Relaxed structures from a DFT study of these cases:
- the C-N pair (C off-centre on a vacant Ni site and N off-centre on a vacant Ni site) in NiSi (Pnma); MnP type structure, 96-site supercell
- C off-centre on a vacant Ni site in NiSi (Pnma); MnP type structure, 96-site supercell
- N off-centre on a vacant Ni site in NiSi (Pnma); MnP type structure, 96-site supercell

They can include metastable forms, forms that only their symmetry keeps from distorting, and reference structures, such as a clean host or a free molecule. Many lattices were held, and may come from another functional. Learned potentials proposed many of the starting structures, and made any amorphous part.

A supercell with C in place of Ni and N in place of Ni (1 C, 1 N, 46 Ni and 48 Si atoms), relaxed in r2SCAN:
96
Lattice="0 0 -11.1399 0 -10.0301 -5.5699 -10.2255 0 -5.5699" pbc="T T T"
Ni -10.191 -9.263 -21.234
Si -9.359 -9.211 -19.021
Si -9.272 -5.799 -18.985
Ni -7.733 -7.52 -18.43
Ni -5.157 -7.499 -17.768
Si -6.767 -5.806 -17.176
Si -6.757 -9.116 -17.106
Si -3.467 -7.497 -16.274
Si -8.599 -7.489 -16.228
Si -8.607 -4.068 -16.174
Si -8.607 -0.947 -16.174
Ni -5.072 -9.16 -15.675
Ni -10.191 -5.782 -15.664
Ni -10.167 -9.184 -15.642
Ni -5.077 -5.824 -15.649
N -8.639 -2.508 -15.27
C -5.844 -2.508 -15.061
Ni -2.513 -9.173 -15.021
Ni -2.491 -5.88 -14.976
Ni -7.667 -5.786 -14.983
Ni -7.628 -9.176 -14.93
Si -6.057 -7.49 -14.393
Si -0.889 -7.544 -14.401
Si -6.184 -4.18 -14.35
Si -6.184 -0.836 -14.35
Si -4.318 -2.508 -13.736
Si -4.169 -9.121 -13.532
Si -4.233 -5.851 -13.484
Si -9.359 -5.834 -13.451
Si -8.867 -2.508 -13.491
Si -9.272 -9.246 -13.415
Ni -7.733 -7.525 -12.86
Ni -2.576 -7.511 -12.888
Ni -2.671 -4.19 -12.945
Ni -2.671 -0.825 -12.945
Ni -7.737 -4.344 -12.745
Ni -7.737 -0.671 -12.745
Ni -5.157 -7.546 -12.198
Ni -0.049 -7.492 -12.194
Ni -5.192 -4.153 -12.242
Ni -0.032 -4.164 -12.191
Ni -5.192 -0.862 -12.242
Si -6.792 -2.508 -11.657
Si -1.793 -2.508 -11.718
Si -6.767 -9.239 -11.606
Si -1.599 -9.209 -11.615
Si -1.652 -5.81 -11.632
Si -6.757 -5.929 -11.536
Si -8.599 -7.556 -10.658
Si -3.467 -7.548 -10.704
Si -3.524 -4.195 -10.716
Si -3.524 -0.82 -10.716
Si -8.596 -4.198 -10.625
Si -8.596 -0.817 -10.625
Ni -0.284 -2.508 -10.183
Ni -5.077 -9.221 -10.079
Ni -10.167 -5.861 -10.073
Ni -5.072 -5.885 -10.105
Ni -10.172 -2.508 -10.08
Ni -5.096 -2.508 -10.082
Ni -2.513 -5.872 -9.451
Ni -7.667 -9.259 -9.413
Ni -2.491 -9.165 -9.406
Ni -7.628 -5.869 -9.36
Ni -7.599 -2.508 -9.395
Ni -2.616 -2.508 -9.424
Si -6.057 -7.555 -8.823
Si -0.889 -7.501 -8.831
Si -6.027 -4.201 -8.804
Si -0.984 -4.161 -8.832
Si -0.984 -0.854 -8.832
Si -6.027 -0.814 -8.804
Si -4.169 -5.924 -7.962
Si -4.233 -9.194 -7.914
Si -9.298 -2.508 -7.877
Si -4.226 -2.508 -7.829
Ni -2.576 -7.534 -7.318
Ni -2.598 -4.198 -7.309
Ni -2.598 -0.817 -7.309
Ni -7.595 -3.937 -7.101
Ni -7.595 -1.078 -7.101
Ni -5.079 -4.336 -6.681
Ni -0.01 -4.062 -6.691
Ni -0.01 -0.953 -6.691
Ni -5.079 -0.679 -6.681
Ni -0.049 -7.553 -6.624
Si -1.652 -9.236 -6.062
Si -1.599 -5.836 -6.045
Si -1.668 -2.508 -6.039
Si -6.043 -2.508 -5.805
Si -3.451 -4.209 -5.113
Si -3.451 -0.806 -5.113
Ni -2.475 -2.508 -3.879
Si -0.895 -4.186 -3.236
Si -0.895 -0.829 -3.236
Ni -0.032 -0.851 -1.052

A supercell with C in place of Ni and N in place of Ni (1 C, 1 N, 46 Ni and 48 Si atoms), relaxed in r2SCAN:
96
Lattice="0 0 -11.1399 0 -10.0301 -5.5699 -10.2255 0 -5.5699" pbc="T T T"
Ni -10.185 -9.169 -21.199
Si -9.31 -9.184 -19.035
Si -9.28 -5.83 -19.03
Ni -7.706 -7.532 -18.443
Ni -5.166 -7.527 -17.775
Si -6.724 -9.225 -17.206
Si -6.775 -5.827 -17.177
Si -8.559 -7.503 -16.248
Si -3.494 -7.478 -16.234
Si -8.649 -4.163 -16.238
Si -8.649 -0.852 -16.238
Ni -10.162 -9.165 -15.658
Ni -5.069 -9.179 -15.7
Ni -5.083 -5.781 -15.654
Ni -10.185 -5.876 -15.629
C -6.112 -2.508 -15.328
Ni -7.606 -9.174 -14.98
Ni -2.52 -9.158 -14.959
Ni -7.633 -5.807 -14.979
Ni -2.528 -5.771 -14.993
Ni -7.978 -2.508 -14.902
Si -6.029 -7.488 -14.411
Si -0.927 -7.488 -14.373
Si -6.085 -4.108 -14.426
Si -6.085 -0.907 -14.426
Si -3.651 -2.508 -13.625
Si -9.28 -9.215 -13.46
Si -4.197 -9.121 -13.516
Si -9.31 -5.861 -13.465
Si -4.221 -5.802 -13.466
Si -9.455 -2.508 -13.331
Ni -7.706 -7.513 -12.873
Ni -2.606 -7.482 -12.872
Ni -2.549 -4.306 -12.817
Ni -7.726 -4.186 -12.849
Ni -7.726 -0.829 -12.849
Ni -2.549 -0.709 -12.817
Ni -5.084 -3.997 -12.325
Ni -5.084 -1.018 -12.325
Ni -5.166 -7.518 -12.205
Ni -0.027 -7.518 -12.185
Ni -0.046 -4.193 -12.198
Si -1.672 -2.508 -11.66
Si -6.775 -9.218 -11.607
Si -1.668 -9.171 -11.583
Si -6.724 -5.82 -11.636
Si -6.765 -2.508 -11.612
Si -1.627 -5.906 -11.54
Si -3.494 -7.567 -10.664
Si -8.559 -7.542 -10.678
Si -8.561 -4.201 -10.662
Si -3.476 -4.197 -10.674
Si -8.561 -0.814 -10.662
Si -3.476 -0.818 -10.674
Ni -5.083 -9.264 -10.084
Ni -10.162 -5.88 -10.088
Ni -5.069 -5.867 -10.13
Ni -10.171 -2.508 -10.071
Ni -5.061 -2.508 -10.086
Ni -0.074 -2.508 -10.058
Ni -2.528 -9.275 -9.423
Ni -7.633 -9.238 -9.409
Ni -7.606 -5.871 -9.41
Ni -2.52 -5.887 -9.389
Ni -7.622 -2.508 -9.409
Ni -2.543 -2.508 -9.391
Si -6.029 -7.557 -8.841
Si -0.927 -7.557 -8.803
Si -6.028 -4.204 -8.849
Si -0.969 -4.206 -8.789
Si -6.028 -0.811 -8.849
Si -0.969 -0.809 -8.789
Si -4.221 -9.243 -7.896
Si -4.197 -5.924 -7.946
Si -9.335 -2.508 -7.888
Si -4.246 -2.508 -7.834
Ni -2.606 -7.563 -7.302
Ni -2.626 -4.155 -7.228
Ni -7.679 -4.083 -7.246
Ni -7.679 -0.932 -7.246
Ni -2.626 -0.86 -7.228
Ni -5.147 -4.329 -6.722
Ni -5.147 -0.686 -6.722
Ni -0.027 -7.527 -6.615
Ni -0.054 -4.262 -6.581
Ni -0.054 -0.753 -6.581
Si -1.496 -2.508 -6.117
Si -1.627 -9.139 -5.97
Si -1.668 -5.874 -6.013
Si -6.37 -2.508 -6.002
Si -3.581 -4.077 -5.086
Si -3.581 -0.938 -5.086
N -3.529 -2.508 -4.265
Si -0.924 -4.177 -3.265
Si -0.924 -0.838 -3.265
Ni -0.046 -0.822 -1.058

A supercell with C in place of Ni and N in place of Ni (1 C, 1 N, 46 Ni and 48 Si atoms), relaxed in r2SCAN:
96
Lattice="0 0 -11.1399 0 -10.0301 -5.5699 -10.2255 0 -5.5699" pbc="T T T"
Ni -10.168 -9.232 -21.232
Si -9.292 -9.161 -19.012
Si -9.267 -5.802 -18.997
Ni -7.653 -7.401 -18.357
Ni -5.127 -7.655 -17.843
Si -6.785 -9.166 -17.183
Si -6.289 -5.821 -17.077
Si -3.482 -7.507 -16.263
Si -8.634 -7.488 -16.243
Si -8.645 -4.184 -16.217
Si -8.567 -0.889 -16.227
Ni -5.091 -9.1 -15.693
Ni -10.169 -9.189 -15.645
Ni -10.202 -2.498 -15.642
N -6.044 -5.781 -15.289
C -5.822 -2.619 -15.138
Ni -2.492 -9.2 -15.013
Ni -7.618 -9.12 -14.979
Ni -2.519 -5.848 -14.99
Ni -7.941 -5.846 -14.86
Ni -7.803 -2.563 -14.872
Si -0.878 -7.537 -14.405
Si -6.062 -7.411 -14.426
Si -6.128 -0.864 -14.387
Si -6.196 -4.276 -14.31
Si -4.309 -2.533 -13.698
Si -4.179 -9.122 -13.558
Si -9.266 -9.234 -13.439
Si -9.48 -5.866 -13.35
Si -9.407 -2.508 -13.376
Si -4.008 -5.846 -13.311
Ni -2.552 -7.561 -12.893
Ni -2.61 -4.086 -12.918
Ni -2.627 -0.889 -12.919
Ni -7.739 -7.518 -12.849
Ni -7.806 -4.212 -12.78
Ni -7.755 -0.816 -12.822
Ni -5.166 -7.498 -12.269
Ni -5.179 -4.184 -12.28
Ni -5.185 -0.875 -12.256
Ni -0.037 -7.496 -12.206
Ni -0.025 -4.162 -12.185
Si -1.666 -5.816 -11.65
Si -6.786 -9.207 -11.623
Si -1.631 -9.192 -11.583
Si -6.801 -5.862 -11.581
Si -6.796 -2.514 -11.601
Si -1.642 -2.491 -11.595
Si -3.491 -7.55 -10.707
Si -8.597 -7.537 -10.658
Si -3.49 -4.161 -10.706
Si -3.51 -0.821 -10.716
Si -8.62 -4.174 -10.612
Si -8.581 -0.811 -10.631
Ni -5.095 -9.254 -10.118
Ni -10.19 -5.863 -10.073
Ni -5.071 -5.868 -10.149
Ni -0.036 -5.846 -10.082
Ni -10.185 -2.481 -10.076
Ni -5.081 -2.492 -10.129
Ni -2.532 -5.871 -9.45
Ni -7.636 -9.215 -9.409
Ni -2.502 -9.206 -9.42
Ni -7.606 -5.851 -9.378
Ni -7.593 -2.506 -9.381
Ni -2.531 -2.473 -9.421
Si -6.034 -7.551 -8.853
Si -6.001 -4.184 -8.853
Si -6.029 -0.786 -8.86
Si -0.933 -7.55 -8.816
Si -0.96 -4.166 -8.826
Si -0.913 -0.821 -8.804
Si -4.197 -9.276 -7.964
Si -4.191 -5.936 -7.931
Si -9.253 -2.534 -7.863
Si -4.207 -2.427 -7.915
Ni -2.605 -7.566 -7.317
Ni -2.607 -4.179 -7.337
Ni -2.599 -0.798 -7.327
Ni -7.626 -0.957 -7.215
Ni -7.552 -4.165 -7.117
Ni -5.02 -4.197 -6.792
Ni -5.119 -0.678 -6.707
Ni -0.078 -7.597 -6.597
Ni -0.111 -4.168 -6.567
Ni -0.054 -0.799 -6.594
Si -1.66 -9.251 -6.046
Si -1.662 -5.877 -6.041
Si -1.672 -2.484 -6.04
Si -6.171 -2.53 -5.852
Si -3.44 -4.198 -5.172
Si -3.474 -0.825 -5.144
Ni -2.502 -2.501 -3.884
Si -0.876 -4.162 -3.243
Si -0.888 -0.839 -3.227
Ni -0.006 -0.857 -1.042

A supercell with C in place of Ni and N in place of Ni (1 C, 1 N, 46 Ni and 48 Si atoms), relaxed in r2SCAN:
96
Lattice="0 0 -11.1399 0 -10.0301 -5.5699 -10.2255 0 -5.5699" pbc="T T T"
Ni -10.163 -9.211 -21.219
Si -9.326 -9.182 -19.017
Si -9.279 -5.775 -19.005
Ni -7.74 -7.495 -18.447
Ni -5.182 -7.49 -17.768
Si -6.796 -9.167 -17.187
Si -6.789 -5.823 -17.176
Si -3.475 -7.489 -16.274
Si -8.635 -7.537 -16.24
Si -8.591 -4.152 -16.229
Si -8.459 -0.873 -16.118
Ni -5.108 -9.12 -15.705
Ni -10.188 -5.837 -15.674
Ni -5.092 -5.837 -15.663
Ni -10.186 -2.505 -15.618
Ni -2.511 -9.205 -15.071
C -5.787 -2.527 -15.1
Ni -7.631 -9.178 -14.987
Ni -7.665 -5.851 -14.978
Ni -2.491 -5.848 -14.985
Ni -7.767 -2.565 -14.837
Si -6.055 -7.499 -14.398
Si -0.887 -7.523 -14.417
Si -6.079 -0.807 -14.355
Si -6.095 -4.234 -14.345
Si -4.275 -2.494 -13.669
Si -4.176 -9.124 -13.543
Si -9.354 -5.881 -13.452
Si -4.187 -5.816 -13.484
Si -9.204 -9.264 -13.418
Si -9.393 -2.512 -13.366
Ni -7.72 -7.519 -12.872
Ni -2.576 -7.494 -12.934
Ni -2.623 -4.099 -12.904
Ni -7.768 -4.225 -12.82
Ni -7.747 -0.811 -12.824
Ni -5.164 -7.495 -12.232
Ni -0.056 -7.489 -12.21
Ni -5.175 -4.152 -12.223
Ni -0.027 -4.101 -12.189
Ni -5.156 -0.857 -12.238
Si -1.629 -5.798 -11.659
Si -6.726 -9.195 -11.605
Si -1.649 -9.16 -11.611
Si -6.782 -5.855 -11.596
Si -6.791 -2.517 -11.607
Si -1.63 -2.444 -11.63
Si -3.484 -7.475 -10.77
Si -8.581 -7.542 -10.679
Si -3.471 -4.18 -10.713
Si -8.636 -4.156 -10.632
Si -8.59 -0.832 -10.65
Si -3.679 -0.828 -10.542
Ni -5.053 -9.212 -10.073
Ni -10.175 -5.855 -10.082
Ni -5.08 -5.848 -10.144
Ni -5.091 -2.56 -10.079
Ni -0.016 -9.323 -9.979
Ni -2.534 -9.043 -9.47
Ni -2.493 -5.884 -9.462
Ni -2.527 -2.477 -9.463
Ni -7.607 -9.174 -9.38
Ni -7.632 -5.852 -9.409
Ni -7.599 -2.508 -9.4
Si -6.024 -7.519 -8.822
Si -0.879 -7.548 -8.829
Si -6.029 -4.218 -8.823
Si -0.921 -4.194 -8.832
Si -6 -0.811 -8.833
Si -0.913 -0.819 -8.805
Si -4.156 -5.95 -7.982
Si -4.184 -9.197 -7.882
Si -9.248 -2.493 -7.898
Si -4.2 -2.52 -7.846
Ni -2.601 -4.214 -7.368
Ni -2.572 -7.611 -7.303
Ni -2.61 -0.815 -7.316
Ni -7.623 -4.035 -7.208
Ni -7.564 -0.991 -7.169
Ni -5.108 -4.356 -6.718
Ni -5.08 -0.703 -6.68
Ni -0.039 -7.609 -6.63
Ni -0.08 -4.205 -6.6
Ni -0.087 -0.814 -6.588
Ni -9.958 -0.875 -6.525
Si -1.618 -9.297 -6.074
Si -1.63 -5.894 -6.056
Si -1.677 -2.528 -6.067
Si -6.123 -2.536 -5.821
Si -3.472 -4.264 -5.199
Si -3.451 -0.815 -5.067
Ni -0.024 -2.389 -4.437
Ni -2.542 -2.626 -3.952
Si -0.893 -4.148 -3.248
Si -1.375 -0.847 -3.162
N -1.627 -0.86 -1.381
